Computed values

BLYP+D3(BJ) run on GaIn₃TeSe₃ (P3m1, No. 156), Ge_In center (next to 1 In and 3 Te), 1 of 12 replaced (remark: doubtful: the moment doesn't fit the electron count, so bands are partly filled on this k-mesh) finished: total spin moment per cell = 0.555 Bohr magnetons, largest single-site spin moment (m_max) = 0.098 Bohr magnetons
DFT-PBEsol run on GaCsS₂-mC16, neutral V_Ga center, cell size N_atoms = 32 finished: total spin moment per cell = 1 Bohr magnetons, largest single-site spin moment (m_max) = 0.244 Bohr magnetons
DFT (LDA) run on zirconia (ZrO₂) (P4₂/nmc, No. 137), neutral V_Zr center, cell size N_atoms = 24 (remark: doubtful) finished: total spin moment per cell = 4 Bohr magnetons
DFT-r2SCAN run on MgCd2Se3 (P21), Cu substituting for Mg, 1 in 4 finished: total spin moment per cell = 1 Bohr magnetons, largest single-site spin moment (m_max) = 0.358 Bohr magnetons
DFT (LDA) run on VCd₂AsO₇ (Cm, No. 8), neutral Hᵢ center, cell size N_atoms = 33 finished: total spin moment per cell = 0.997 Bohr magnetons
DFT-r2SCAN run on Cd₂SeTe (P3m1, No. 156), Sb_Se center (site 3 of 3), 1 of 9 replaced (remark: doubtful: the moment doesn't fit the electron count, so bands are partly filled on this k-mesh) finished: total spin moment per cell = 0.556 Bohr magnetons, largest single-site spin moment (m_max) = 0.098 Bohr magnetons
DFT-PBEsol run on potassium sulfide (K₂S) (Fm-3m, No. 225), Cl_S center, 1 of 8 replaced (remark: doubtful) finished: total spin moment per cell = 0.088 Bohr magnetons, largest single-site spin moment (m_max) = 0.001 Bohr magnetons
DFT-PBE run on 8H-ZnS (P63mc), Sb substituting for S (site 4 of 4), 4.17% Sb (remark: doubtful: the moment doesn't fit the electron count, so bands are partly filled on this k-mesh) finished: total spin moment per cell = 0.750 Bohr magnetons, largest single-site spin moment (m_max) = 0.170 Bohr magnetons